Simulation summary

- the gas-phase dissociative electron attachment e⁻ + NiCl2(PH3) → NiCl(PH3) + Cl⁻: CCSD(T)//ωB97X-D3(BJ) (remark: not checked against measurements) thermochemical threshold at 0 K -0.77 eV
- CO₂ adsorbed on CH₃-terminated Si(111), with one CH₃ on each top Si atom, undissociated, 0.87 molecules/nm²: rev-vdW-DF2//r2SCAN+rVV10 (remark: not checked against measurements; at best metastable, as a reacted form is lower in r2SCAN+rVV10) adsorption energy (negative if bound) -0.12 eV
- zinc blende AlN with Mg on 16.7% of the cation sites and Hf on 16.7% of the cation sites, stress-free, one quasi-random Al32Mg8Hf8N48 cell: r2SCAN+rVV10 (remark: not checked against measurements) unit-cell parameter a 4.512 Å
- reaction HMe-amd* → Me-amd* + H* on Ni/Si-terminated NiSi(111), HMe-amd: N,N'-dimethylacetamidine, Me-amd: N,N'-dimethylacetamidinate: harmonic transition-state theory on rev-vdW-DF2 (remark: this method missed its lab check on barriers) lg(k_fwd/s⁻¹) at 200 °C 7.7, lg(k_fwd/s⁻¹) at 300 °C 8.7, lg(k_fwd/s⁻¹) at 400 °C 9.4, common logarithm of the rate constant of the back reaction in s⁻¹ per site, at 300 °C and unit coverages 4.5, log10 of the reaction probability per incident gas molecule at 300 °C 0.0
- amorphous InGaZnO_x (In/Ga/Zn molar ratio 1/2/1), O atom (bonded to 1 Ga and 2 Zn; 2.12 Å from the defect) at an O vacancy (charge +2; the missing O was bonded to 1 In and 2 Ga; nearest metals In at 1.8 Å, Ga at 2.1 Å, Ga at 2.9 Å, Zn at 3.2 Å and Ga at 3.3 Å): HSE06 on r2SCAN geometries (remark: such values missed their lab check; a learned potential made the glass) ¹⁷O quadrupole coupling constant (C_Q) -2.44 MHz
- gaseous Si(NMe2)2(OiPr), name: bis(dimethylamido)(isopropoxo)silicon: PBE0-D3(BJ)//ωB97X-D3(BJ) (remark: not checked against measurements) ionization energy without geometry relaxation 6.70 eV, IE_ad 5.25 eV, EA_v 0.20 eV, adiabatic electron affinity (AEA) 1.04 eV, anion vertical electron detachment energy (VEDE) 1.68 eV
- Cd-substituted wurtzite ZnO (4.17% cation-site substitution), fully relaxed, one Zn₄₆Cd₂O₄₈ SQS, uniform switching through the layered hexagonal (P6_3/mmc) structure: r2SCAN (remark: not checked against measurements) ferroelectric switching energy barrier 118.1 meV per formula unit, ΔE between final and initial polarization states, E_final − E_initial, with dopants kept on their original sites 0.0 meV per formula unit, P_sp (half the switching charge along c) 83.9 μC/cm²
- HCOOH* dissociation to CHOH* + O* on CO/Ru(0001) with 9.8 CO species/nm², slab cell with a surface area of 1.02 nm²: rev-vdW-DF2 (remark: this method missed its lab check on clean surfaces' barriers) intrinsic activation energy of the surface step, from the adsorbed reactant 1.45 eV, E_a,rev (from separately adsorbed products) 1.45 eV, E_TS(covered) − E_TS(clean), both relative to the gas phase 0.50 eV
- a-Ta₂O₅ (4.7 OH/nm²), reaction O-H* + Hf(NMe2)4 → O-Hf(NMe2)3* + HNMe2 (Hf(NMe2)4 = tetrakis(dimethylamido)hafnium) at a full inhibitor layer of acetic acid (bound by AcOH + OH* → C2H3O2* + H2O; 3.9 per nm²), less one molecule per cell,, in-plane cell area 1.27 nm²: r2SCAN+rVV10 (remark: not checked against measurements; one patch of a glass that a learned potential made; the slab has a lower form) E(adsorbed products) − E(separated reactants) -2.46 eV
- the aqueous cleavage of the Si-Si bond of SiH2(OH)-Si(SiH3)(GeH3)2 (a cluster model of SiGe) by water, 3 further explicit waters, in pure water, direct path with no adduct: ωB97M-V/SMD//B3LYP-D4 (remark: this method missed its lab check) gas-phase electronic component of the free-energy barrier at 25 °C 54.6 kJ/mol, implicit solvation term in ΔG‡ (25 °C) -25.0 kJ/mol, zero-point component ΔE_ZPE of the Gibbs activation energy at 25 °C 4.1 kJ/mol, thermal correction to ΔH‡ at 25 °C (ZPE not included) -4.2 kJ/mol, entropic barrier −TΔS‡ at 25 °C 53.6 kJ/mol
- one Hf atom replacing one Si atom 6.1 Å under the Si-terminated (111) face of CoSi₂: r2SCAN+rVV10 on rescaled rev-vdW-DF2 geometries (remark: the same calculation in rev-vdW-DF2 missed its lab check on pure metals; the thin clean slab is slightly more stable with its upper planes slid) Hf-for-Si substitution energy vs. solid hafnium and silicon 0.60 eV
- amorphous InGaZnO₄ with a low mass density of 5.53 g cm⁻³, Zn atom (bonded to 4 O; 3.67 Å from the defect) at an O vacancy (charge +2; the missing O was bonded to 3 In; nearest metals In at 2.3 Å, In at 2.4 Å, In at 3.0 Å, Ga at 3.5 Å and In at 3.6 Å): HSE06 on r2SCAN geometries (remark: such values missed their lab check; a learned potential made the glass; includes a lasting rearrangement of the glass) ⁶⁷Zn quadrupole coupling C_Q (eQV_zz/h) -31.7 MHz